First-principles data

HfCo6Ga5 intermetallic (Cmmm), (010) facet, film 6.1 angstroms in thickness by HSE06 => theoretical bandgap 0.00 eV
HfPd2Ag intermetallic (P4/mmm), neutral antisite Ag on the Hf sublattice, vs. pure elements, 32 atoms/cell by vdW-DF3-opt2 (remark: doubtful: it includes the strain energy of another functional's geometry) => formation energy E_f 1.50 eV
CaMg5Sc4 intermetallic (P4/mmm), neutral antisite Sc on the Mg sublattice (site 1 of 3), vs. pure elements, 40 atoms/cell by r²SCAN => formation energy E_f 0.51 eV
ordered CsAl0.5Ga0.5C2O6 (P-1) by PBEsol (remark: doubtful: it relaxed to a cell whose proportions differ from the given one's by over 8%) => effective mass of electrons 1.33 m0
Ge1 Sb1 Te1 (Pnna), two-dimensional structure, 1-layer by r²SCAN+D3(BJ) => average nearest-neighbor distance 2.604 Å, thickness between the outermost atoms 3.660 Å, a-axis lattice constant 5.479 Å, unit-cell edge length b 11.13 Å
Mg2CoSn (P63/mmc), (11-20) surface, 8.8 Å film by HSE06 (remark: doubtful: it includes the strain energy of another functional's geometry) => surface formation energy 1.16 J m-2
NbAu4 intermetallic (I4/m) by PET-OMat-S (machine-learned potential) => lowest zone-centre optic mode frequency (negative when imaginary) 69.22 1/cm
CuAs7PS7Br (P21/c), Te substituting for Br, 1 in 4 by LDA => substitution energy E_sub 2.09 eV
Ca4 S1 Sb2 (I-42d), neutral missing Sb atom, vs. pure elements, 28 atoms/cell by PET-OMAD-S (machine-learned potential) => formation energy E_f 3.15 eV
Fe2CoPdNi2, (100) film, about 11 Å thick (on the ordered crystal's own axes), with Ir for the outermost Ni by r²SCAN => theoretical bandgap 0.00 eV
SrZn2Al2 intermetallic (I4/mmm) by TM => electronic DOS in a window of about ±0.2 eV centered on the Fermi energy 0.364 states/eV per atom
SrZnGa2 intermetallic (Cmcm), (001) facet, film 10.1 angstroms in thickness by r²SCAN => surface formation energy 0.95 J m-2